According to DD-RSH-CAM, a carbon interstitial defect (Cᵢ) in orthorhombic Ta₃N₅ (remark: a lower state may be missing; this method missed its lab check) has a transition level above valence band (+4/+2) of 1.90 eV, a transition level below conduction band (+4/+2) of 0.40 eV, a transition level above valence band (+2/-2) of 1.96 eV and a transition level below conduction band (+2/-2) of 0.34 eV. At the r2SCAN+rVV10 level, tricarbonyl(2,3-dimethylbutadiene)ruthenium adsorbed on amorphous Al₂O₃ with 7.2 OH/nm² (1.11 nm² supercell) (remark: one patch of a glass that a learned potential made; the slab has a lower form) shows a shortest distance from the molecule's O to the surface's Al of 2.49 Å and a net Bader charge of the adsorbed molecule of 0.01 e. At the LAK on r2SCAN geometries level, the O atom (of those within 4 Å) whose 1s level changes most at interstitial H (charge -1) in a-In–Ga–Zn–O with cation ratio In:Ga:Zn = 1:3:2 (remark: such values missed their lab check; a learned potential made the glass; some sites aren't minima in HSE06; some sites include a lasting rearrangement of the glass; most sites probably have a lower form) shows a size of the quadrupole coupling C_Q of ¹⁷O (mean over 20 sites) of 3.93 MHz, a size of the quadrupole coupling C_Q of ¹⁷O (lowest of 20 sites) of 1.78 MHz, a size of the quadrupole coupling C_Q of ¹⁷O (highest of 20 sites) of 6.11 MHz, a scatter (1σ) of the size of the quadrupole coupling C_Q of ¹⁷O (over 20 sites) of 1.29 MHz, a size of the quadrupole coupling C_Q of ¹⁷O (mean over the 7 sites where it's bonded to 2 Ga and 1 Zn) of 5.07 MHz and a size of the quadrupole coupling C_Q of ¹⁷O (mean over the 4 sites where it's bonded to 1 In, 1 Ga and 1 Zn) of 4.04 MHz. According to r2SCAN molecular dynamics, the silicon recoil atom in SiC (P6₃mc) (4H, one of the symmetry-inequivalent sites, CN = 4 (C), 192-atom box, 0 K, E_PKA = 22.6 eV, directed toward a NN ~3° off the bond line, 3° to the closest NN direction, 109° to c, impact parameter b = 0.1 Å for C at 1.9 Å downrange, single run) has a potential energy over the perfect crystal's (at 37.84 fs) of 17.95 eV, a potential energy over the perfect crystal's (at 55.08 fs) of 17.50 eV, a potential energy over the perfect crystal's (at 83.94 fs) of 16.76 eV, a potential energy over the perfect crystal's (at 124.76 fs) of 15.46 eV, a potential energy over the perfect crystal's (at 186.19 fs) of 14.65 eV and a potential energy over the perfect crystal's (at 276.23 fs) of 12.81 eV. At the PBEsol level, yttrium-doped wurtzite Al₀.₆₇Sc₀.₃₃N (16.7% of cation sites) ((0001) growth plane, 0% biaxial strain, disorder represented by a single quasi-random Al₂₄Sc₁₆Y₈N₄₈ supercell) (remark: not checked against measurements) shows a static permittivity perpendicular to c (at fixed strain) of 11.22 and a static permittivity along c (at fixed strain) of 17.22. According to r2SCAN-D4//ωB97X-D3(BJ), gaseous TiH⁻ (triplet, anion of: titanium monohydride) (remark: the singlet is spin-contaminated, so the true gap is probably about twice this) has an electronic energy of the singlet relative to the triplet of 0.57 eV. At the PBEsol at r2SCAN's lattice level, the germanium-hydrogen pair (Ge_Si–Hᵢ) in beta-Si₃N₄ (defect charge +1, C1 point symmetry) shows a bond length H-N (at the defect) of 1.106 Å and a distance H···N (to the nearest acceptor that the defect's H faces) of 1.575 Å. At the r2SCAN+rVV10 level, the reaction Hf(NMe2)4 → C8H23HfN4* + H* (by C-H scission; Hf(NMe2)4 = tetrakis(dimethylamido)hafnium) at a full inhibitor layer of p-toluidine (bound by toluidine → C7H8N* + ½ H2; 2.0 per nm²), less one molecule per cell, on clean W(110) (1.48 nm² supercell) (remark: not checked against measurements) shows a transition-state energy (relative to the separated reactants) of -0.80 eV, an activation barrier (from the adsorbed state) of 0.36 eV, a shift of the transition-state energy by the inhibitor (inhibited less uninhibited surface, each at its best site) of 2.82 eV and a reaction energy (from the separated reactants to the adsorbed products) of -2.25 eV. At the r2SCAN+rVV10 level, the reaction GeH2(g) → GeH2* (addition to dangling bonds; the Ge atom bridges the two sites) at the two atoms of the upper terrace's last dimer (bare Si and bare Si) on Si(001)-(2×1) with SB steps having rebonded edges and H passivation away from the reaction site (4.73 nm² surface cell) (remark: this method missed its lab check on barriers; no saddle was found) shows an activation barrier (from the start of the path) of 0.00 eV. At the transition-state theory on r2SCAN+rVV10 (no better than guessing on published processes) level, the initial uptake of tetrakis(dimethylamido)hafnium after the inhibitor 3-hexyne (100 Pa; a layer with a one-molecule gap in each cell wherever it stays) on pristine Co(0001) compared to a-HfO₂ with a surface OH density of 6.7 per nm² (precursor pressure at the surface 10 Pa) (remark: this method missed its lab check on sticking probabilities; first steps on ideal surfaces, not a film's selectivity; one patch of a glass that a learned potential made; this approach missed its lab check on selectivity; uptake on Co(0001) is rough) shows a log10 of the uptake rate on Co(0001) over that on HfO2 (150 °C) of -12.3, a log10 of the uptake rate on Co(0001) over that on HfO2 (250 °C) of -11.7 and a log10 of the uptake rate on Co(0001) over that on HfO2 (350 °C) of -11.3. At the r2SCAN level, one extra H2O molecule (intact or dissociated into two OH groups) in amorphous In-Ga-Zn-O (In:Ga:Zn = 3:1:2) (at a site beside a void where it rests at charge 0 as two hydroxyls, with O bonded to Zn at 2.06 Å, In at 2.14 Å, and O bonded to Ga at 1.96 Å, In at 2.34 Å, Fermi level at the conduction band minimum, against water vapour) (remark: a learned potential made the glass; not checked against measurements, and a related check on crystals missed; without dispersion; one site in one model) shows a formation energy (charge 0) of -1.00 eV. At the r2SCAN+rVV10 on rescaled PBEsol geometries level, the step along [011] on the Al-ended (100) surface of RuAl (Pm-3m) (unreconstructed, one layer high) (remark: this method missed its lab check) shows a step formation energy per length (extrapolated to an isolated step from terraces 4.2 to 12.6 Å wide) of 345.0 meV/Å. According to detailed balance with unit sticking on rev-vdW-DF2, IrCl3 adsorbed on Si-terminated IrSi(011) (axes b < a < c) (remark: this method missed its lab check on binding energies; a bond is so stretched that an adsorbate may be little more than its pieces; some starts fell apart, so it may be short-lived) has a log10 of the desorption rate constant in s⁻¹ (200 °C) of -31.7, a log10 of the desorption rate constant in s⁻¹ (300 °C) of -23.1 and a log10 of the desorption rate constant in s⁻¹ (400 °C) of -17.0. At the optB88-vdW//rev-vdW-DF2 level, MoH2Cp2 adsorbed on Si-terminated Mo3Si(110) (remark: the same calculation in rev-vdW-DF2 missed its lab check) shows an adsorption energy (negative if bound) of -1.45 eV and a formation energy (against Mo(s), CH4(g) and H2(g)) of 10.33 eV. At the RPBE//rev-vdW-DF2 level, the reaction CH3CH2C(C)O* + O* → CH3CHC(C)O* + OH* on Ru(10-15) (remark: not checked against measurements) shows a reaction energy (each species adsorbed separately) of -0.06 eV. According to ωB97M-V//r2SCAN+rVV10, the reaction Zr* + 4 F* + 3 Zn(C2H5)2(g) → Zr vacancy + ZrF(C2H5)3(g) + 3 ZnF(C2H5)(g) at a top Zr atom (originally bonded to 6 F) on β-ZrF₄(100) slab (1.54 nm² surface cell) (remark: r2SCAN+rVV10 missed its lab check on which materials etch) has an overall reaction energy per atom removed of 7.22 eV. According to B3LYP-D4/C-PCM, the third transition state in the aqueous oxidation of the Si-Si bond of Si(OH)3-SiH3 (a cluster model of silicon) by H2O2 (3 further explicit waters, etchant at 1 mol/L, multistep oxidation; at this point: Si-O forms, Si-Si breaks, O-O breaks and 2 H transfers) has a Si-Si distance (bond to the leaving group) of 2.458 Å and a magnitude of the imaginary frequency of 457 cm-1. At the rev-vdW-DF2 level, CH₃C(N)NC(CH₂)CH₂* dissociation into CH₂C(CH₂)N* and CH₃CN* on Cu(111) shows a N-C distance in the transition state (breaking bond) of 2.00 Å, a magnitude of the transition state's imaginary frequency (rigid slab) of 306 cm-1, a net Bader charge on the adsorbate in the transition state of -1.08 e and a zero-point correction to the forward barrier of -0.08 eV. According to HSE06, Al on Ga's site next to interstitial O in β-Ga2O3 (C2/m) (charge +1, spin 1/2, on the Ga site with 6 O at a mean 2.00 Å, about C1 symmetry, nucleus: O with 1 O at 1.31 Å and 1 Al at 1.91 Å, part of the defect and with the most spin) has an isotropic ¹⁷O hyperfine coupling a of -48.4 MHz, an axial ¹⁷O hyperfine coupling b (A∥ = a + 2b) of -92.8 MHz, a quadrupole coupling eQVzz/h of ¹⁷O of 14.8 MHz, a field-gradient asymmetry η of 0.89, a net spin on the atom (in its Voronoi cell) of 0.512 electrons and a net s spin on the atom (in its PAW sphere) of 0.009 electrons. At the r2SCAN+rVV10 level, the reaction O-H* + Ti(NMe2)4 → O-Ti(NMe2)3* + HNMe2 (Ti(NMe2)4 = tetrakis(dimethylamido)titanium) at a full inhibitor layer of aniline (bound by aniline + OH* → C6H6N* + H2O; 2.7 per nm²) on amorphous TiO₂ with 4.1 OH/nm² (1.46 nm² supercell) (remark: not checked against measurements; a surface atom is drawn up, over an unknown barrier; one patch of a glass that a learned potential made) shows a reaction energy (from the separated reactants to the adsorbed products) of -1.65 eV and a reaction energy (from the separated reactants to the separated products) of -0.39 eV. At the r2SCAN+rVV10 level, S-site Se in free-standing GaS single layer shows a most stable charge with Fermi level in mid gap of 0.00 e. At the r2SCAN-D4//ωB97X-D3(BJ) level, ion-pair production in the gas phase (e + SnH₂(PH₃) → SnH(PH₃)⁺ + H⁻ + e) (remark: not checked against measurements) shows a thermochemical threshold energy at 0 K of 8.48 eV. At the B2GP-PLYP-D3(BJ)//ωB97X-D3(BJ) level, dissociative ionization of gaseous GeF₂Cl into GeFCl + F⁺ + 2 e⁻ by electron impact (remark: not checked against measurements) shows a thermochemical threshold energy at 0 K of 20.40 eV. At the HSE06 level, platinum adatom on a free-standing trigonal-prismatic (2H) MoSe₂ monolayer (remark: such sites, shapes and spins missed their lab check) shows a net spin moment (charge +1) of 1 μB, a distance from the Pt atom to its nearest neighbour, Se (charge +1) of 2.40 Å, a height of the Pt atom above the sheet's outer atomic plane (charge +1) of 1.26 Å, a Bader charge of the Pt atom (charge +1) of -0.02 e, a net spin moment (charge 0) of 0.0 μB and a distance from the Pt atom to its nearest neighbour, Se (charge 0) of 2.40 Å.